{"compound": "C₄H₁₂Br₄FeN", "space_group": "F-43m, #216", "method": "rVV10", "bulk modulus [GPa]": 10}
{"compound": "Hf2TiO5", "space_group": "Cmc21", "system": "at 4 GPa", "method": "HSE06", "maximum local spin moment [μ_B]": 1.371}
{"compound": "PdPt₃Si₄", "space_group": "P-1, #2", "method": "PBEsol", "average volume per atom [Å^3/atom]": 14.8}
{"compound": "VAu₂", "space_group": "Cmcm, #63", "system": "-1% isotropic strain within the (001) plane", "method": "r2SCAN", "density of states N(E) averaged over approximately EF ± 0.4 eV [states/eV per atom]": 0.615, "maximum local spin moment [μ_B]": 2.126}
{"compound": "TaMoC2", "space_group": "P-6m2", "method": "PBEsol", "lowest Γ-point phonon frequency excluding acoustic modes (imaginary reported as negative) [cm⁻¹]": 160.4}
{"compound": "Ti₂NbNi₃Cu₃Al₃", "space_group": "Imm2, #44", "system": "at 15 GPa", "method": "HSE06", "average volume per atom [Å^3/atom]": 12.2}
{"compound": "Cu2HgSc2S5", "space_group": "Cm", "method": "PBEsol", "average volume per atom [Å^3/atom]": 21.3}
{"compound": "Sr2PI", "space_group": "R-3m", "method": "HSE06", "ρ [g/cm³]": 3.971, "mean NN distance [angstrom]": 3.154, "cell parameter a [angstrom]": 4.526, "unit-cell parameter c [angstrom]": 23.55, "average P-site bond length (6 nearest neighbors) [angstrom]": 3.021}
{"compound": "Y2Pd12BiP", "space_group": "I4/mmm", "method": "r2SCAN", "density of states N(E) averaged over approximately EF ± 0.4 eV [states/eV per atom]": 0.452}
{"compound": "Mo₂TiSi₂C₅", "space_group": "P3m1, #156", "method": "HSE06", "theoretical band-gap energy [eV]": 0.00}
{"compound": "tantalum diselenide", "space_group": "R-3m, #166", "system": "+2.4% uniaxial deformation along [1-100]", "method": "HSE06+D3(BJ)", "density of states N(E) averaged over approximately EF ± 0.2 eV [states/eV per atom]": 0.447, "mean carrier speed at the Fermi energy [10⁵ m/s]": 6.259}
{"compound": "Zn₃NbAu₄", "space_group": "P4/mmm, #123", "method": "HSE06", "theoretical band-gap energy [eV]": 0.00}